First-principles data

Formula; Theory; Misfit strain for the best symmetry-preserving match to Si(111) [%]; Minimum coincidence cell area A_min on Si(111) (misfit ≤ 2%) [Å²]; Epitaxial strain on Si(111) (best simple symmetry-preserving lattice match) [%]; Misfit strain for the best simple lattice match to Si(111) [%]
L21 Fe2GaTi; r2SCAN; 5.5; 205; 8.7; 8.7